DFT results

Compound, System, Theory, Remark, "Vacuum potential energy step change from the unmodified surface, relative to the deep-slab potential [eV]"
"SiO2(0001) (α-quartz, initially bare, Si-O-Si terminated) after O → 2 Cl substitution at 3.5 sites/nm²", 1.44 nm² surface cell, r²SCAN+rVV10, "a rebuilt layer, which a real surface needn't reach", 0.26
"HF-dosed m-HfO2(-111), initially clean, at an uptake of 3.1 HF nm⁻²", 1.31 nm² surface cell, rev-vdW-DF2//r²SCAN+rVV10, "a rebuilt layer, which a real surface needn't reach", 0.32
"bare buckled-dimer Si(100), p(2×2) cell, following hydrogen adsorption to 1.7 × 10¹⁴ cm⁻²", 1.18 nm² surface cell, RPBE//r²SCAN+rVV10, r2SCAN+rVV10 missed its lab check on level shifts, -0.08